Simulation summary

Formula	Space group	System	Method	Remark	Result
AgGaTeSe	Cc	-	r²SCAN+SOC	The undoped crystal's own electrons and holes change the coefficient by 10 μV/K or more up to 10¹⁸ per cm³ at 900 K, and the second set's often at heavier doping and lower temperature too. Those values hang on the gap, and on giving electrons and holes the same relaxation time. r2SCAN usually makes a gap too narrow. HSE06 gives these bands a gap of 1.20 eV	undoped Seebeck coefficient along the best-conducting direction at 600 K -370 μV/K; undoped Seebeck coefficient along the best-conducting direction at 900 K -290 μV/K; Seebeck coefficient α without doping (second most conductive axis, T = 600 K) -443 μV/K; Seebeck coefficient α without doping (second most conductive axis, T = 900 K) -296 μV/K; undoped Seebeck coefficient along the third-best conducting direction at 600 K -448 μV/K; undoped Seebeck coefficient along the third-best conducting direction at 900 K -308 μV/K
cubic MgV4S8	F-43m	absolute temperature 300 K	DFT (r2SCAN)	-	frequency at 50% cumulative lattice thermal conductivity 57 cm-1; frequency at 90% cumulative lattice thermal conductivity 101 cm-1
orthorhombic Cu2CdSiTe2Se2	Fmm2	absolute temperature 600 K	r²SCAN+rVV10	-	frequency at 50% cumulative lattice thermal conductivity 26 cm-1; frequency at 90% cumulative lattice thermal conductivity 68 cm-1
AlGeTe3	P-31m	holes	r²SCAN+SOC	The undoped crystal's own electrons and holes change the coefficient by 10 μV/K or more up to 10¹⁸ per cm³ at 900 K, and the second set's often at heavier doping and lower temperature too. Those values hang on the gap, and on giving electrons and holes the same relaxation time. r2SCAN usually makes a gap too narrow. HSE06 gives these bands a gap of 1.39 eV	max. power factor/τ (Seebeck magnitude ≥ 100 μV/K, T = 300 K) 19 ×10¹⁰ W/(m K² s)
tetragonal Sr2PdPt3Al4	P-4m2	-	DFT (r2SCAN)	-	superconducting gap Δ 0.047 meV; London magnetic penetration depth 52 nm; ξ 1800 nm; electronic specific heat coefficient γ including electron-phonon enhancement 16 mJ/(K² mol of formula units); N(EF) for both spins 0.46 per eV per atom; ħω_p 4.6 eV
orthorhombic ZrRhP	Pnma	-	DFT (r2SCAN)	-	single-axis rms displacement u_rms (Zr, 298 K) 0.059 Å; single-axis rms displacement u_rms (Rh, 298 K) 0.064 Å; single-axis rms displacement u_rms (P, 298 K) 0.063 Å
hexagonal LaHBr2	P6_3/mmc	conduction electrons	r²SCAN+SOC	The electrons are so heavy that they may hop rather than move in bands, which the calculation assumes	thermoelectric power (TEP) at 300 K with doping of 1e+18 per cubic centimetre -770 μV/K; thermoelectric power (TEP) at 300 K with doping of 1e+19 per cubic centimetre -572 μV/K; thermoelectric power (TEP) at 300 K with doping of 1e+20 per cubic centimetre -374 μV/K; thermoelectric power (TEP) at 300 K with doping of 1e+21 per cubic centimetre -184 μV/K
tetragonal BiAl2Se4	P4/nnc	absolute temperature 300 K	r²SCAN+rVV10	-	Λ_median of heat-carrying phonons 61 nm; median phonon group velocity (heat-carrying modes) 1.8 km s⁻¹; median τ of heat-carrying phonons 43 ps